Simulation summary

[DFT-HSE06] TlCuPSe₃ (space group P2₁/c): calculated minimum direct energy gap = 2.51 eV, calculated fundamental gap including spin–orbit effects = 2.14 eV, calculated direct gap Eg,dir with spin-orbit coupling included = 2.14 eV
[DFT-HSE06] Rb₂In₂As₂O (space group C2/m): calculated minimum direct energy gap = 1.60 eV, calculated fundamental gap including spin–orbit effects = 1.51 eV
[r2SCAN+rVV10] Rb₃CaSn₂Br₉ (space group P3̄m1): calculated minimum direct energy gap = 2.25 eV, calculated fundamental gap including spin–orbit effects = 2.09 eV
[r2SCAN+rVV10] Rb₅Br₂Cl₃ (space group C2/m): calculated minimum direct energy gap = 4.95 eV
[DFT-HSE06] Zr₂ON₂ (space group P1): calculated minimum direct energy gap = 2.89 eV, calculated fundamental gap including spin–orbit effects = 2.80 eV
[DFT-HSE06] Ag₂CdSiSe₄ (space group I4̄2m): calculated minimum direct energy gap = 1.46 eV, calculated fundamental gap including spin–orbit effects = 1.40 eV
[DFT-HSE06] Na₃LaP₂ (space group P3̄m1): calculated minimum direct energy gap = 2.18 eV, calculated fundamental gap including spin–orbit effects = 1.61 eV
[DFT-HSE06] Ag₃TaF₈ (space group C2/c): calculated minimum direct energy gap = 4.20 eV, calculated fundamental gap including spin–orbit effects = 4.13 eV, calculated direct gap Eg,dir with spin-orbit coupling included = 4.13 eV
[DFT-HSE06] Rb₂GeTeSe₂ (space group C2/m): calculated minimum direct energy gap = 2.11 eV, calculated fundamental gap including spin–orbit effects = 1.87 eV, calculated direct gap Eg,dir with spin-orbit coupling included = 1.97 eV
[DFT-HSE06] Tl₂CaNiF₆ (space group Fm3̄m): calculated minimum direct energy gap = 5.23 eV, calculated fundamental gap including spin–orbit effects = 5.01 eV
[r2SCAN+rVV10] C₅H₆NO₇V₃ (space group P2₁): calculated minimum direct energy gap = 1.22 eV
[DFT-HSE06] PbInGaF6 (space group P312): calculated minimum direct energy gap = 4.41 eV, calculated fundamental gap including spin–orbit effects = 3.91 eV, calculated direct gap Eg,dir with spin-orbit coupling included = 4.11 eV
[DFT-HSE06] Cs₅RbBi₂ (space group P6̄m2): calculated minimum direct energy gap = 0.57 eV, calculated fundamental gap including spin–orbit effects = 0.00 eV
[DFT-HSE06] TlGa₃I₄ (space group Cmmm): calculated minimum direct energy gap = 1.85 eV, calculated fundamental gap including spin–orbit effects = 1.69 eV, calculated direct gap Eg,dir with spin-orbit coupling included = 1.69 eV
[DFT-HSE06] Ca₂Hf₃S₈ (space group C2/m): calculated minimum direct energy gap = 2.62 eV, calculated fundamental gap including spin–orbit effects = 2.43 eV, calculated direct gap Eg,dir with spin-orbit coupling included = 2.59 eV
[DFT-HSE06] SnGeSe₂ (space group Pmc2₁): calculated minimum direct energy gap = 1.48 eV, calculated fundamental gap including spin–orbit effects = 1.10 eV, calculated direct gap Eg,dir with spin-orbit coupling included = 1.41 eV